Calculated properties

orthorhombic In4Ga2NPSb4 (Pmm2, No. 25)
functional: r2SCAN
remark: doubtful: the cell and its end members may not have kept one structure
energy of mixing from In6NPSb4 and Ga6NPSb4 in the Pmm2 structure: 57.12 meV/atom